1. the gas-phase dissociative ionization e⁻ + Cr(C6H6) → Cr + C6H6⁺ + 2 e⁻: r²SCAN-D4//ωB97X-D3(BJ) (remark: not checked against measurements) reaction threshold energy from thermochemistry at 0 K 9.28 eV
2. beta-Ga2O3 (space group C2/m), Fe on Ga's site next to interstitial H, in its lowest form at each charge: DD-r²SCAN (remark: not checked against measurements) (0/+) donor level above the valence band 3.90 eV, pressure derivative of the (+1/0) level position above the valence-band maximum 12 meV/GPa, shift per unit pressure of the (+1/0) trap depth measured from the conduction band edge, EC − ET 33 meV/GPa